Calculated properties

Task: estimate the HSEsol result for AgBe2BSe4 (I-42m, #121).
Answer: net spin moment 0.00 μB per atom

Q: What does r2SCAN+U give for RbMnF4 (Pbam, #55)?
A: The net spin moment is 0.67 μB per atom.

Task: estimate the r2SCAN+U result for wolframite-type MgWO4 (P2/c).
Answer: net spin moment 0.00 μB per atom

Task: estimate the r2SCAN+U result for TiNb2O3 (Imma).
Answer: net spin moment 0.00 μB per atom

Q: What does r2SCAN+rVV10 give for Tl7Sb6S13 (R-3)?
A: The net spin moment is 0.00 μB per atom.

Task: estimate the GGA-PBE result for BaIr (Pm-3m).
Answer: net spin moment 0.00 μB per atom

Task: estimate the r²SCAN result for KLiBeF4 (P31c).
Answer: net spin moment 0.00 μB per atom

Q: What does r2SCAN+U give for NaU2O6 (R3) (remark: the magnetic order is undecided)?
A: The net spin moment is 0.11 μB per atom.

Q: What does r2SCAN+U give for NiFeF6 (C2/c, #15)?
A: The net spin moment is 0.00 μB per atom.

Task: estimate the GGA-PBEsol result for ZrO2 (C2/m, #12).
Answer: net spin moment 0.00 μB per atom

Task: estimate the r²SCAN result for NiCrS2 (P-3m1, #164).
Answer: net spin moment 0.50 μB per atom

Task: estimate the r2SCAN+D4 result for CdGe2I6 (Pm, #6).
Answer: net spin moment 0.00 μB per atom

Q: What does r²SCAN give for Co3Ni2Be4P (Cmmm)?
A: The net spin moment is 0.00 μB per atom.

Task: estimate the r2SCANh result for KNaO (Fddd).
Answer: net spin moment 0.00 μB per atom

Q: What does HSE give for Ni(OH)2 (P-3m1)?
A: The net spin moment is 0.00 μB per atom.

Task: estimate the r²SCAN result for Rb4Ti4Si3O16 (R3m, #160).
Answer: net spin moment 0.00 μB per atom

Q: What does r2SCAN+U give for thortveitite-type Zn2V2O7?
A: The net spin moment is 0.00 μB per atom.

Q: What does r²SCAN give for LaScPt2 (Cmcm)?
A: The net spin moment is 0.00 μB per atom.

Task: estimate the r²SCAN result for K4OBr2 (I4/mmm).
Answer: net spin moment 0.00 μB per atom

Q: What does r²SCAN give for LuSbO4 (C2/c)?
A: The net spin moment is 0.00 μB per atom.

Task: estimate the GGA-PBE result for L21 ScAu2In.
Answer: net spin moment 0.00 μB per atom

Task: estimate the r²SCAN result for NaLuSn (Pnma, #62).
Answer: net spin moment 0.00 μB per atom

Q: What does r2SCAN+D3 give for HgIBr (Pmmn, #59)?
A: The net spin moment is 0.00 μB per atom.

Task: estimate the r2SCAN+D4 result for PBr2Cl (P-1).
Answer: net spin moment 0.00 μB per atom